Simulation summary

Within harmonic transition-state theory on optB88-vdW//rev-vdW-DF2, the reaction SiI3* → SiI2* + I* on Ni/Si-terminated NiSi(111) (remark: the same calculation in rev-vdW-DF2 missed its lab check on barriers; the surface itself rearranges; a bond is so stretched that an adsorbate may be little more than its pieces) is found to have a log10(k_rev/s⁻¹) at 300 °C, per site at unit coverages of 6.2.
Within harmonic transition-state theory on optB88-vdW//rev-vdW-DF2, the loss of one H atom from adsorbed CH₂ICO to the Ru(0001) surface, leaving CHICO* and H* (remark: the same calculation in rev-vdW-DF2 missed its lab check on barriers; only an estimate, as no saddle converged; a reactant or product has no intact minimum) is found to have a log10(k_rev/s⁻¹) at 300 °C, per site at unit coverages of 7.2.
Within B2GP-PLYP-D3(BJ)//ωB97X-D3(BJ), the gas-phase ion-pair formation e⁻ + InMe(OH2) → InMe⁻ + H2O⁺ + e⁻ (remark: not checked against measurements) is found to have a reaction threshold energy from thermochemistry at 0 K of 12.60 eV.
Within DFT-r2SCAN, interstitial O at the (211) twin boundary in θ-CuAl2 (one solute per 0.74 nm² of boundary area) (remark: not checked against measurements) is found to have a segregation energy for the energetically preferred site, interstitial solute in bulk CuAl₂ as reference (negative = stable segregation) of -0.40 eV.
the gas-phase dissociative ionization e⁻ + Ru(CO)4(NCMe) → Ru(CO)3(NCMe)⁺ + CO + 2 e⁻ (NCMe: acetonitrile) was studied in PBE0-D3(BJ)//ωB97X-D3(BJ) (remark: not checked against measurements), where its reaction threshold energy from thermochemistry at 0 K equals 7.76 eV.
gaseous FeCp(OH) (name: (cyclopentadienyl)(hydroxo)iron) was studied in B2GP-PLYP-D3(BJ)//ωB97X-D3(BJ) (remark: not checked against measurements), where its ionisation energy (vertical) equals 8.31 eV.
Within optB88-vdW//PBE0-D3(BJ), the gas-phase reaction cyclo[CH2CHCHCH2CHCHCHCH] → cyclo[CHCHCHCHCHCHCHCH] + H2 (remark: not checked against measurements) is found to have a ΔH_298K of reaction of 76.4 kJ mol⁻¹.
anatase TiO2 with 1 Al for Ti and 1 Cl for O in 8 formula units (lowest arrangement found, stress-free, space group P1, the ideal anatase cell's axes a ≤ b) was studied in r2SCAN+rVV10 (remark: not checked against measurements), where its a equals 3.742 Å, its unit cell parameter b equals 3.907 Å, its lattice parameter c equals 9.462 Å, its formula-unit volume equals 34.58 Å³ and its greatest deviation of any interaxial angle from 90° equals 0.3 degrees.
Within DFT-PBEsol, polar Pca2₁ Hf₀.₅Zr₀.₅O₂ containing Eu on 18.8% of cation sites together with compensating O-site vacancies on 4.69% of O sites (zero pressure, one Hf₁₃Zr₁₃Eu₆O₆₁ SQS) (remark: not checked against measurements; the polar phase is strongly distorted; a more distorted form of the stress-free polar phase is lower) is found to have a Hill average of the bulk modulus, KH of 192 GPa and a GH of 78 GPa.
Within r2SCAN+rVV10//rev-vdW-DF2, the dissociation of adsorbed Al(CH₃)₃Cl into adsorbed Al(CH₃)₂Cl and CH₃ on the Al-terminated RuAl(100) surface (remark: the same calculation in rev-vdW-DF2 missed its lab check; an adsorbate has partly split; only an estimate, as no saddle converged) is found to have an ETS − EIS, with the adsorbed reactant as initial state of 0.50 eV.
Within transition-state theory on HSE06-D3(BJ)//r2SCAN+rVV10, tetrakis(dimethylamido)hafnium adsorbed on a full inhibitor layer of (dimethylamino)trimethylsilane (bound by SiMe3(NMe2) + H* → SiC3H9* + C2H7N; 3.4 per nm²) on non-crystalline InGaZnO₄ with 6.9 surface OH groups per square nanometer (lateral cell area 1.16 nm², under 10 Pa of gas) (remark: not checked against measurements; one patch of a glass that a learned potential made; the slab has a lower form; with estimated vibrations) is found to have a log10(equilibrium coverage) of the molecularly adsorbed species at 250 °C, as a fraction of sites and with reactions neglected of -9.6.
adsorbed CH₃CC on ε-TaN(101̄1) (N termination) was studied in rev-vdW-DF2, where its adsorbate net charge from Bader charge analysis equals -1.42 e, its ΔΦ upon adsorption (1 adsorbate per 1.12 nm²) equals -0.18 eV and its highest harmonic wavenumber of the adsorbate equals 3009 1/cm.
HCl on the Si-terminated (111) surface of CoSi₂ was studied in rev-vdW-DF2, where its intramolecular Cl–H bond length of the adsorbed species equals 1.31 Å.
Within rev-vdW-DF2, the reaction CH* → C* + H* on Si-terminated tetragonal WSi2(112) (remark: this method missed its lab check; the surface itself rearranges) is found to have an ETS − EIS, with the adsorbed reactant as initial state of 1.89 eV.
the 12-formula-unit anatase TiO₂ cell containing 1 Zn_Ti and 1 oxygen vacancy (V_O) (most stable configuration found, fully relaxed cell) was studied in HSE06 on r2SCAN+rVV10 geometries (remark: the same calculation in r2SCAN+rVV10 missed its lab check; these methods wrongly put other TiO2 phases below rutile), where its energy difference ΔE relative to the rutile structure equals -88.4 meV per formula unit.
The reaction MoCl5 → MoCl4* + Cl* on clean (110)-oriented NiAl surface (lateral cell area 0.92 nm², under 10 Pa of gas) was studied in transition-state theory on optB88-vdW//r2SCAN+rVV10 (remark: r2SCAN+rVV10 missed its lab check on sticking probabilities; a higher saddle may lie on the way; an upper limit; no saddle was found), where its log10 of the reactive uptake coefficient at 250 °C equals 0.0.
Within CCSD(T)//ωB97X-D3(BJ), the SnF + F⁻ channel of DEA to gaseous SnF₂ (remark: not checked against measurements) is found to have a reaction threshold energy from thermochemistry at 0 K of 1.92 eV.
the transition state for TiCl₄ + Si(CH₃)(OSiH₃)₃ → Ti(CH₃)Cl₃ + SiCl(OSiH₃)₃ in the gas phase (singlet path; second reactant: a molecular model of a methyl; surface modeled: a low-k organosilicate) was studied in ωB97X-D3(BJ) (remark: another of the model's groups binds in the highest saddle, which may lie too low), where its MBO(Ti–O) for the additional bond between reactants 1 and 2 equals 0.36 and its sum of Hirshfeld charges on the atoms of the first reactant equals 0.00 e.
The band of the Si-O stretch of OH bonded to Si (mixed with the bend of OH bonded to Si; motion of the slab's own bonds; 4 modes per cell) at the reacting site before the step O-H* + Hf(MeCp)2Me(OMe) → O-Hf(MeCp)2(OMe)* + CH4 on (101) surface of α-cristobalite SiO₂ with 4.9 Q³ silanols/nm² (lateral cell size 1.6 nm²) was studied in DFT-PBEsol (remark: such values missed their lab check in r2SCAN+rVV10), where its intensity-weighted harmonic frequency ΣI_iω_i/ΣI_i equals 905 1/cm.
Within PBEsol on r2SCAN geometries, Zn diffusing by the vacancy mechanism in TiAlN₂ (#141) (ordered alloy, substitutional on the N site, paired with a N vacancy) (remark: not checked against measurements) is found to have a solute–vacancy binding energy (positive = attractive) of 0.71 eV.
SiF4 adsorbed on Si-terminated C54-TiSi2(111) was studied in detailed balance with unit sticking on rev-vdW-DF2 (remark: this method missed its lab check on binding energies), where its log10 k_des (s⁻¹) at 200 °C equals 13.3, its log10 k_des (s⁻¹) at 300 °C equals 13.4 and its log10 k_des (s⁻¹) at 400 °C equals 13.5.
Within B3LYP-D4/C-PCM, the aqueous cleavage of the In-O bond of In(OH)2(H2O)-OSn(OH)3 (a cluster model of an oxide of In, Ga, Zn or Sn, such as IGZO or ITO) by HCl (3 further explicit waters, etchant at 1 mol/L, its parts already together, a path on which the metal first binds the new group) (remark: this method missed its lab check; the metal has fewer neighbors than in many solids, so may react far more easily than its film; the metal may hold too few waters; ωB97M-V's barriers on metals are below measured ones; forms with a further bridge, which can be much lower, were left out) is found to have a rise in G at 25 °C evaluated between the same two points as the ωB97M-V barrier of 43.6 kJ mol⁻¹.
substitutional C at a site 2.2 Å below the Nb(110) surface (off-site relaxation of C) was studied in r2SCAN+rVV10 on rescaled rev-vdW-DF2 geometries (remark: the same calculation in rev-vdW-DF2 missed its lab check on pure metals; metastable, as a structure with a displaced host atom lies over 1 eV lower), where its substitution energy of C for Nb (C referenced to gas-phase CH₄ minus 2 H₂, Nb to solid Nb) equals 3.14 eV and its solute segregation energy (zero at the corresponding site 4.6 Å deep, negative where this site is more stable) equals 0.01 eV.
the reaction TiCl4* + H* → TiCl3* + HCl* on Si-terminated TiSi(210) (axes b < c < a) was studied in harmonic transition-state theory on r2SCAN+rVV10//rev-vdW-DF2 (remark: the same calculation in rev-vdW-DF2 missed its lab check on barriers), where its log10 k_fwd (s⁻¹ per site, unit coverages) at 200 °C equals -1.9, its log10 k_fwd (s⁻¹ per site, unit coverages) at 300 °C equals 0.8, its log10 k_fwd (s⁻¹ per site, unit coverages) at 400 °C equals 2.7 and its log10(k_rev/s⁻¹) at 300 °C, per site at unit coverages equals 9.1.
P42/nmc-phase ZrO₂ whose cation sites are 6.25% La and whose anion sites are 3.12% H (zero pressure, one Zr₃₀La₂O₆₂H₂ SQS) was studied in DFT-PBEsol (remark: not checked against measurements), where its smallest of the three pseudocubic lattice parameters equals 5.099 Å, its length of the middle pseudocubic axis equals 5.113 Å and its longest edge of the pseudocubic cell equals 5.198 Å.
Within HSE06 ΔSCF on r2SCAN geometries, a Zn atom (neighbours O at 1.97, 2.00 and 2.07 Å; H at 1.65 Å; nearest metal Zn at 2.67 Å; 1.65 Å from the defect) at interstitial H (charge -1; as H on metal; nearest metals Zn at 1.6 Å, In at 1.9 Å, Zn at 2.4 Å, Zn at 2.7 Å and In at 2.8 Å) in In-Zn-O in the amorphous phase (In:Zn at. ratio 1:1) (remark: not checked against measurements; a learned potential made the glass; usually not the lowest form at this charge; without the cell's charged background, about 0.2 eV higher per unit of positive charge) is found to have a ΔEB(Zn 2p) with respect to the pristine-film Zn average of 0.19 eV.
Within ωB97M-V/SMD//B3LYP-D4, the aqueous cleavage of the Si-F bond of Si(OH)2F-F by OH⁻ (3 further explicit waters, etchant at 1 mol/L, associative path) (remark: this method missed its lab check; the change with temperature is unreliable) is found to have a free energy of activation ΔG_act (80 °C, max. rise from reactants or any prior minimum) of 55.6 kJ mol⁻¹ and a lg(k/s⁻¹) per bond from Eyring theory at 80 °C and c(etchant) = 1 mol/L of 4.6.
the gas-phase ligand-exchange reaction IrCl₃ + BH₃ → IrHCl₂ + BH₂Cl was studied in ωB97X-D3(BJ), where its length of the reacting Ir–Cl bond in the first reactant equals 2.18 Å, its Ir–Cl Mayer bond order in the first reactant (reacting bond) equals 1.14, its Ir partial charge in the first reactant (Hirshfeld scheme) equals 0.28 e, its internuclear distance of the reacting B–H bond in the second reactant equals 1.20 Å, its Mayer's bond order for the reacting boron-hydrogen bond in the second-listed reactant equals 0.98 and its net atomic charge of B in the second reactant from Hirshfeld analysis equals 0.18 e.
Within DFT-HSE06, Zr-doped polar orthorhombic (Pca2_1) HfO₂ with Zr on 25% of cation sites, the dopants filling adjacent cation planes normal to the polar phase's c axis in turn (no applied stress or strain, modeled with a Hf₂₄Zr₈O₆₄ cell) is found to have a ⟨ε^S⟩, static relative permittivity of 21.7, an εa at fixed strain (static, long axis) of 19.0, a static dielectric tensor component ε22 at constant strain of 23.6 and an ε33^S (static, polar axis c) of 22.4.
gaseous MoCl5 (name: molybdenum pentachloride) was studied in ωB97M-V//ωB97X-D3(BJ), where its Mo 4d weight in the hole orbital created by vertical ionization equals 60 %, its Cl 3p weight in the hole orbital created by vertical ionization equals 37 % and its rms radius of the orbital vacated by ionization without geometry relaxation equals 1.7 Å.
Within DFT-HSE06, polar Pca2₁ ZrO₂ containing La on 12.5% of cation sites together with compensating O-site vacancies on 3.12% of O sites (zero stress, single Zr₂₈La₄O₆₂ SQS, single domain, axis 1 ∥ long axis, axis 3 ∥ P (fluorite reference)) (remark: not checked against measurements; the polar phase is strongly distorted) is found to have a stiffness tensor element c44 of 67 GPa, a stiffness tensor element c55 of 51 GPa and a stiffness tensor element c66 of 72 GPa.
the gas-phase reaction RhCl3 + SiH4 → RhHCl2 + SiH3Cl was studied in r2SCAN-D4//PBE0-D3(BJ) (remark: not checked against measurements; a ground state's spin is unsure), where its ΔH_298K for the reaction equals -99.7 kJ mol⁻¹.